AlNi<sub>8</sub>Ge<sub>2</sub> in Immm, no. 71 by r2SCAN meta-GGA -> density of electronic states at ε<sub>F</sub> 0.51 per eV per atom
In<sub>6</sub>CdRb in P4/mmm, no. 123 by r2SCAN meta-GGA -> reflectivity at 450 nm 64 %, reflectivity at 550 nm 65 %, reflectivity at 633 nm 67 %, reflectivity at 650 nm 67 %
Ga<sub>4</sub>Ir<sub>2</sub>RuMg in R-3m, no. 166 by r2SCAN meta-GGA -> CIELAB lightness L* 78, redness (a*) 3, b* (CIELAB color) 5, chroma C* 6
Ga<sub>5</sub>AgCo<sub>4</sub> in P4/mmm, no. 123 by r2SCAN meta-GGA -> ρλ product along the least favorable axis 37.2 ×10⁻¹⁶ Ω m²
CrAg<sub>2</sub>K<sub>3</sub>F<sub>9</sub> in P-3m1, no. 164 by r2SCAN+U -> ρλ product along the least favorable axis 270 ×10⁻¹⁶ Ω m², degree of spin polarization of the current -100 %
Cu<sub>8</sub>PdCa<sub>3</sub> in R3m, no. 160 by r2SCAN meta-GGA -> volume-normalized absorption cross section of a small nanosphere in water (400–700 nm) 26 μm²/μm³, volume-normalized absorption cross section of a small nanosphere in water (700–1350 nm) 4.0 μm²/μm³
Al<sub>2</sub>ZrSc<sub>3</sub> in P4/mmm, no. 123 by r2SCAN meta-GGA -> density of electronic states at ε<sub>F</sub> 0.66 per eV per atom
MnCaC in P4/nmm, no. 129 by r2SCAN+rVV10 -> volume-normalized absorption cross section of a small nanosphere in water (400–700 nm) 27 μm²/μm³, volume-normalized absorption cross section of a small nanosphere in water (700–1350 nm) 8.4 μm²/μm³
AlGa<sub>12</sub>Y<sub>4</sub> in Im-3m, no. 229 by r2SCAN meta-GGA -> ħω_p 4.80 eV, √⟨v_F²⟩ 6.61 ×10⁵ m/s, resistivity–mean free path product (ρλ) 15.8 ×10⁻¹⁶ Ω m²
CuPt<sub>6</sub>Mn in Fm-3m, no. 225 by r2SCAN meta-GGA -> average volume per atom 14.7 A^3/atom
NbRb<sub>3</sub>F<sub>6</sub> in P-1, no. 2 by r2SCAN meta-GGA -> E<sub>form</sub> -3.02 eV atom⁻¹
Hf3Fe8Ge in R3m by r2SCAN meta-GGA -> ρλ product along the least favorable axis 29.1 ×10⁻¹⁶ Ω m², degree of spin polarization of the current 25 %
Cu<sub>3</sub>PtLa<sub>2</sub> in Pmm2, no. 25 by r2SCAN meta-GGA -> CIELAB lightness L* 72, redness (a*) 3, b* (CIELAB color) -6, chroma C* 6
MnRhPd6 in C2/m by r2SCAN meta-GGA -> Mn 3d orbital occupancy per atom 5.4, barycentre of the filled part of the Mn 3d band referenced to the Fermi energy -2.98 eV, Rh 4d orbital occupancy per atom 8.2, barycentre of the filled part of the Rh 4d band referenced to the Fermi energy -2.39 eV, Pd 4d orbital occupancy per atom 9.3, barycentre of the filled part of the Pd 4d band referenced to the Fermi energy -2.72 eV
Co<sub>5</sub>CuO<sub>8</sub> in R-3m, no. 166 by r2SCAN+U shifted to the HSE06 gap -> computed absorption onset relative to the band gap 0.25 eV, energy at which direct absorption first reaches 10 per micrometre 2.41 eV, direct absorption coefficient at 589 nm 0.00 per μm, η<sub>max</sub> of an ideal 0.5 μm thick solar cell (direct transitions only) 16.5 %
CsRbAgF4 in Cmcm by r2SCAN meta-GGA -> Cs 5p orbital occupancy per atom 5.9, barycentre of the filled part of the Cs 5p band referenced to the Fermi energy -6.97 eV, Rb 4p orbital occupancy per atom 6.0, barycentre of the filled part of the Rb 4p band referenced to the Fermi energy -9.68 eV, Ag 4d orbital occupancy per atom 9.3, barycentre of the filled part of the Ag 4d band referenced to the Fermi energy -3.02 eV
Al<sub>11</sub>CoMg<sub>17</sub> in Cm, no. 8 by r2SCAN meta-GGA -> E<sub>form</sub> -0.02 eV atom⁻¹
Cs2LiAmCl6 in Fm-3m by r2SCAN+rVV10 -> distance to the convex hull 0.0 meV per atom, cohesive energy (E<sub>coh</sub>) 3.75 eV atom⁻¹, calculated density 4.19 g cm⁻³, ΔE<sub>f</sub> with SOC -2.392 eV atom⁻¹
PbAgLa in P6<sub>3</sub>mc, no. 186 by r2SCAN meta-GGA -> reflectivity at 450 nm 56 %, reflectivity at 550 nm 53 %, reflectivity at 633 nm 57 %, reflectivity at 650 nm 57 %
GaCuLa<sub>3</sub>Se<sub>7</sub> in P6<sub>3</sub>, no. 173 by r2SCAN+rVV10 -> N_5d(E<sub>F</sub>) of La in states/(eV·La atom) 0.090, N_4f(E<sub>F</sub>) of La in states/(eV·La atom) 0.076, N_3d(E<sub>F</sub>) of Cu in states/(eV·Cu atom) 0.81, N_4s(E<sub>F</sub>) of Ga in states/(eV·Ga atom) 0.009, N_4p(E<sub>F</sub>) of Ga in states/(eV·Ga atom) 0.026, N_4p(E<sub>F</sub>) of Se in states/(eV·Se atom) 0.60
Ac3CuMn2O9 in P-3m1 by r2SCAN+U -> magnitude of e²qQ/h at the Mn site 0.655 MHz, highest nuclear quadrupole resonance frequency of manganese 0.197 MHz
Sr4AuN in I41/a by r2SCAN meta-GGA -> ρλ product along the least favorable axis 94.6 ×10⁻¹⁶ Ω m²
SnCoF<sub>6</sub> in R-3, no. 148 by r2SCAN+U -> distance to the convex hull 0.0 meV per atom, calculated density 4.51 g cm⁻³, ΔE<sub>f</sub> with SOC -2.605 eV atom⁻¹
Pd<sub>4</sub>ZrHf<sub>2</sub>As<sub>4</sub> in Pm, no. 6 by r2SCAN meta-GGA -> mean Bader charge on hafnium atoms 1.72 e, mean Bader charge on zirconium atoms 1.73 e, mean Bader charge on palladium atoms -0.47 e, mean Bader charge on arsenic atoms -0.83 e
PtLaBa<sub>2</sub>O<sub>6</sub> in Fm-3m, no. 225 by r2SCAN meta-GGA -> unscreened Drude ħω_p 1.54 eV, lowest plasmon frequency 0.76 eV, width of the transparent window on the high-energy side of the plasmon 0.64 eV, α<sub>s</sub> (opaque sample) 84 %, visible transmittance T<sub>vis</sub> at a film thickness of 10 nm 92 %, mean imaginary dielectric constant ε₂ due to interband transitions at wavelengths of 800 to 2500 nm 0.71
orthorhombic CsOsWO6 in Imma by r2SCAN meta-GGA -> average volume per atom 15.0 A^3/atom
ordered Mg<sub>0.875</sub>Zn<sub>0.125</sub> in I4/mmm, no. 139 by r2SCAN meta-GGA -> average Bader volume per Mg atom 17.6 Å3, average Bader volume per Zn atom 46.8 Å3
Pt<sub>2</sub>Ca<sub>4</sub>N in I4/mmm, no. 139 by r2SCAN meta-GGA -> Ca–N nearest-neighbor distance 2.33 Å, Ca–Pt nearest-neighbor distance 2.87 Å
AlGa<sub>4</sub>In in C2/m, no. 12 by r2SCAN meta-GGA -> ρλ product along the least favorable axis 12.0 ×10⁻¹⁶ Ω m²
Sn<sub>2</sub>SrBaSb in Imm2, no. 44 by r2SCAN+rVV10 -> E<sub>form</sub> -0.80 eV atom⁻¹
PtBiTe in P3m1, no. 156 by r2SCAN+rVV10 -> CIELAB lightness L* 82, redness (a*) -3, b* (CIELAB color) -4, chroma C* 5
monoclinic SrNiReO6 in C2 by r2SCAN+U -> electron density-of-states effective mass 3.1 m0, 300 K effective density of conduction-band states N<sub>C</sub> 1.3e+20 cm^-3, splitting between the lowest CB and the next like-spin CB 1.03 eV, opposite-spin CB edge relative to the overall CB minimum 0.79 eV, m<sub>h</sub>* 6.3 m0, density-of-states mass m<sub>d</sub>* for holes 6.1 m0